Cs2MoI3Br3 in P-3m1 | GGA-PBEsol | theoretical energy band gap 0.00 eV
copper(I) dicyanamide (CuC2N3) in Cmcm, under +3.6% shear between [001] and [100] | HSE06+D3(BJ) | theoretical energy band gap 3.42 eV
MgAuSb in F-43m, +2% biaxial strain parallel to (001), zero out-of-plane strain | GGA-PBEsol | theoretical energy band gap 0.00 eV
PtWTe4 in R-3m | rev-vdW-DF2 | theoretical energy band gap 0.00 eV
ordered ScSe0.2S0.8 in Immm, uniaxially strained by -0.5% along [100] | HSEsol | theoretical energy band gap 0.00 eV
Ag4Au4Al in Cm, +2% biaxial strain parallel to (001), zero out-of-plane strain | HSE | theoretical energy band gap 0.00 eV
ordered Mg0.4Hg0.2Zn0.4S in I-4m2, using the Mg2HgZn2Se5 cell parameters | r2SCAN+D4 | theoretical energy band gap 1.49 eV
ordered Hf3Zr0.5Ti0.5As in P4/mmm | PBEsol+DMFT | theoretical energy band gap 0.00 eV
chalcopyrite-type CuPN2 | GGA-PBEsol | theoretical energy band gap 1.75 eV
Si2N2O in Cmc21, +2.4% shear strain between [100] and [001] | HSE | theoretical energy band gap 6.61 eV
C11b Cr2Al in I4/mmm | r2SCAN+rVV10 | theoretical energy band gap 0.00 eV
LiNbIrAl in F-43m | HISS | theoretical energy band gap 0.96 eV
KMgBiCl6 in P312, under an applied pressure of 3 GPa | LDA | theoretical energy band gap 3.76 eV
GaAlBP3 in Cm, using the GaAlBAs3 cell parameters | LDA | theoretical energy band gap 0.86 eV
CdMoF6 in R-3, +1.6% biaxial strain parallel to (0001), zero out-of-plane strain | HSE (remark: doubtful: it relaxed to a cell whose proportions differ from the given one's by over 8%) | theoretical energy band gap 2.32 eV
dimanganese nitride (Mn2N) in Pnnm, biaxially strained by +1% in the (001) plane | GGA-PBEsol | theoretical energy band gap 0.00 eV